Computed values

Calculations on a Zn atom (bonded to 4 O; to 5 O without the defect; 2.42 Å from the defect) at interstitial H (charge -1; as a hydroxyl; nearest metals Zn at 2.4 Å, Zn at 2.5 Å, Zn at 2.7 Å, Zn at 2.8 Å and In at 2.8 Å) in indium zinc oxide (amorphous, 1 In per 5 Zn) with DFT (r2SCAN) (remark: not checked against measurements; a learned potential made the glass; it may ionize in a larger cell; metals trap two of the electrons, and in HSE06 such forms are almost never as stable as charge +1; includes a lasting rearrangement of the glass; without the cell's charged background, about 0.2 eV higher per unit of positive charge; with the core hole its sign may differ) yield an initial-state zinc 1s core-electron binding energy minus its mean value in the film without defects of 0.47 eV and an initial-state zinc 1s core-electron binding energy minus that of the same atom without the defect of 0.51 eV.
Calculations on a Zn atom (bonded to 3 O and 1 H; to 4 O without the defect; 1.80 Å from the defect) at an O vacancy holding two H (charge +2; as one H on metal and a hydroxyl; the missing O was bonded to 4 Zn; nearest metals Zn at 1.9 Å, Zn at 1.9 Å, Zn at 2.1 Å, Zn at 3.2 Å and Zn at 3.4 Å) in indium zinc oxide (amorphous, 1 In per 3 Zn) with DFT (r2SCAN) (remark: not checked against measurements; a learned potential made the glass; without the cell's charged background, about 0.2 eV higher per unit of positive charge; with the core hole its sign may differ) yield an initial-state zinc 1s core-electron binding energy minus its mean value in the film without defects of 0.90 eV and an initial-state zinc 1s core-electron binding energy minus that of the same atom without the defect of 1.08 eV.
Calculations on a Zn atom (bonded to 5 O; 3.12 Å from the defect) at interstitial H (charge -1; as H on metal; nearest metals Zn at 1.7 Å, Zn at 1.8 Å, Ga at 3.1 Å, Zn at 3.1 Å and Ga at 3.2 Å) in amorphous indium gallium zinc oxide with an atomic ratio of In:Ga:Zn = 3:2:1 with DFT (r2SCAN) (remark: not checked against measurements; a learned potential made the glass; usually not the lowest form at this charge; without the cell's charged background, about 0.2 eV higher per unit of positive charge; with the core hole its sign may differ) yield an initial-state zinc 1s core-electron binding energy minus its mean value in the film without defects of -0.20 eV and an initial-state zinc 1s core-electron binding energy minus that of the same atom without the defect of 0.02 eV.
Calculations on a Zn atom (bonded to 4 O; 3.85 Å from the defect) at an O vacancy holding one H (charge +1; as H on metal; the missing O was bonded to 1 Ga and 2 Zn; nearest metals Ga at 1.8 Å, Zn at 1.9 Å, Zn at 2.6 Å, Zn at 3.4 Å and Ga at 3.4 Å) in amorphous Ga-Zn oxide (Ga:Zn = 1:2) with DFT (r2SCAN) (remark: not checked against measurements; a learned potential made the glass; without the cell's charged background, about 0.2 eV higher per unit of positive charge; with the core hole its sign may differ) yield an initial-state zinc 1s core-electron binding energy minus its mean value in the film without defects of -0.15 eV and an initial-state zinc 1s core-electron binding energy minus that of the same atom without the defect of 0.05 eV.
With DFT (r2SCAN), we obtain for a Zn atom (neighbours O at 1.88, 1.91, 2.02 and 2.41 Å; nearest metal Zn at 2.77 Å; 2.28 Å from the defect) at an O vacancy (charge +2; the missing O was bonded to 2 In and 2 Zn; nearest metals Zn at 2.3 Å, Zn at 2.3 Å, In at 2.7 Å, In at 3.0 Å and Zn at 3.0 Å) in amorphous In-Zn oxide (In:Zn = 1:2) (remark: not checked against measurements; a learned potential made the glass; without the cell's charged background, about 0.2 eV higher per unit of positive charge; with the core hole its sign may differ) an initial-state zinc 1s core-electron binding energy minus its mean value in the film without defects of 0.65 eV and an initial-state zinc 1s core-electron binding energy minus that of the same atom without the defect of 0.64 eV.
With DFT (r2SCAN), we obtain for a Zn atom (bonded to 4 O; 3.69 Å from the defect) at an O vacancy (charge 0; the missing O was bonded to 2 Ga and 1 Zn; nearest metals Ga at 1.5 Å, Ga at 1.5 Å, Zn at 2.1 Å, Zn at 3.0 Å and Zn at 3.4 Å) in gallium zinc oxide (amorphous, 1 Ga per 5 Zn) (remark: not checked against measurements; a learned potential made the glass; with the core hole its sign may differ) an initial-state zinc 1s core-electron binding energy minus its mean value in the film without defects of 0.22 eV and an initial-state zinc 1s core-electron binding energy minus that of the same atom without the defect of -0.01 eV.
Calculations on a Zn atom (bonded to 4 O; 3.29 Å from the defect) at an O vacancy (charge +2; the missing O was bonded to 3 Ga and 1 Zn; nearest metals Ga at 2.1 Å, Ga at 2.3 Å, Ga at 2.3 Å, Zn at 2.4 Å and Ga at 3.0 Å) in amorphous indium gallium zinc oxide with an atomic ratio of In:Ga:Zn = 1:3:2 with DFT (r2SCAN) (remark: not checked against measurements; a learned potential made the glass; without the cell's charged background, about 0.2 eV higher per unit of positive charge; with the core hole its sign may differ) yield an initial-state zinc 1s core-electron binding energy minus its mean value in the film without defects of 0.69 eV and an initial-state zinc 1s core-electron binding energy minus that of the same atom without the defect of 0.30 eV.
Calculations on a Zn atom (bonded to 4 O; 3.59 Å from the defect) at an O vacancy with one H 3.7 Å away (charge -1; as H on metal; the missing O was bonded to 2 In and 2 Zn; the metals nearest to the vacant site are Zn at 1.8 Å, In at 2.0 Å, Zn at 2.3 Å, In at 2.7 Å and In at 3.4 Å) in amorphous indium gallium zinc oxide with an atomic ratio of In:Ga:Zn = 5:1:6 with DFT (r2SCAN) (remark: not checked against measurements; a learned potential made the glass; it may ionize in a larger cell; metals trap two of the electrons, and in HSE06 such forms are almost never as stable as charge +1; without the cell's charged background, about 0.2 eV higher per unit of positive charge; with the core hole its sign may differ) yield an initial-state zinc 1s core-electron binding energy minus its mean value in the film without defects of -0.15 eV and an initial-state zinc 1s core-electron binding energy minus that of the same atom without the defect of -0.01 eV.
Calculations on a Zn atom (bonded to 5 O; 3.50 Å from the defect) at an O vacancy with one H 2.9 Å away (charge -1; as H on metal; the missing O was bonded to 1 Ga and 2 Zn; the metals nearest to the vacant site are Ga at 1.5 Å, Zn at 1.7 Å, Zn at 1.8 Å, Zn at 2.7 Å and Ga at 3.3 Å) in amorphous indium gallium zinc oxide with an atomic ratio of In:Ga:Zn = 1:3:6 with DFT (r2SCAN) (remark: not checked against measurements; a learned potential made the glass; metals trap two of the electrons, and in HSE06 such forms are almost never as stable as charge +1; without the cell's charged background, about 0.2 eV higher per unit of positive charge; with the core hole its sign may differ) yield an initial-state zinc 1s core-electron binding energy minus its mean value in the film without defects of -0.25 eV and an initial-state zinc 1s core-electron binding energy minus that of the same atom without the defect of -0.35 eV.
With DFT (r2SCAN), we obtain for a Zn atom (bonded to 4 O; 3.48 Å from the defect) at an O vacancy holding one H (charge -1; as H on metal; the missing O was bonded to 1 In and 2 Zn; nearest metals Zn at 1.7 Å, In at 1.9 Å, Zn at 2.0 Å, Zn at 3.1 Å and Zn at 3.4 Å) in indium zinc oxide (amorphous, 1 In per 1 Zn) (remark: not checked against measurements; a learned potential made the glass; it may ionize in a larger cell; metals trap two of the electrons, and in HSE06 such forms are almost never as stable as charge +1; without the cell's charged background, about 0.2 eV higher per unit of positive charge; with the core hole its sign may differ) an initial-state zinc 1s core-electron binding energy minus its mean value in the film without defects of 0.31 eV and an initial-state zinc 1s core-electron binding energy minus that of the same atom without the defect of -0.01 eV.
With DFT (r2SCAN), we obtain for a Zn atom (bonded to 4 O; 3.35 Å from the defect) at interstitial H (charge +1; as a hydroxyl; nearest metals In at 2.5 Å, Zn at 2.5 Å, Zn at 2.5 Å, Ga at 2.8 Å and Zn at 3.1 Å) in am-InGaZnO₄ (remark: not checked against measurements; a learned potential made the glass; without the cell's charged background, about 0.2 eV higher per unit of positive charge; with the core hole its sign may differ) an initial-state zinc 1s core-electron binding energy minus its mean value in the film without defects of 0.01 eV and an initial-state zinc 1s core-electron binding energy minus that of the same atom without the defect of 0.07 eV.
With DFT (r2SCAN), we obtain for a Zn atom (bonded to 4 O; 3.51 Å from the defect) at interstitial H (charge -1; as H on metal; nearest metals Zn at 1.7 Å, Zn at 1.7 Å, Ga at 3.1 Å, Ga at 3.2 Å and Ga at 3.4 Å) in amorphous Ga-Zn oxide (Ga:Zn = 1:1) (remark: not checked against measurements; a learned potential made the glass; usually not the lowest form at this charge; without the cell's charged background, about 0.2 eV higher per unit of positive charge; with the core hole its sign may differ) an initial-state zinc 1s core-electron binding energy minus its mean value in the film without defects of 0.33 eV and an initial-state zinc 1s core-electron binding energy minus that of the same atom without the defect of -0.16 eV.